Computed values

Task: estimate the PBE0-D3(BJ) result for the gas-phase reaction CoCl2(tmeda) → CoCl(tmeda) + Cl (tmeda: tetramethylethylenediamine).
Answer: Co-Cl distance to the leaving ligand in the reactant 2.201 Å, total Wiberg-Mayer bond order to the leaving ligand 0.48, relaxed force constant of the bond that breaks 162 N/m, Bader charge on the leaving ligand in the reactant -0.70 e and electronic dissociation energy to unrelaxed fragments 468 kJ/mol